First-principles data

Sc2TiZn6 (space group P6/mmm), (10-10) surface, 19.2 Å film by PBEsol+DMFT => largest lasting moment of a d shell in the paramagnet 0.659 μB, largest instantaneous moment of a d shell 1.873 μB, mass enhancement of the quasiparticles 1.263